First-principles data

At the r2SCAN level, interstitial O in NiSi2 in Fm-3m (most stable site, O next to 2 Si and 1 Ni) shows a d_min(O-Si) of 1.67 Å, a d_min(O-Ni) of 1.90 Å and a separation of the oxygen atom from the closest ideal O-neighboring silicon lattice site of 1.39 Å.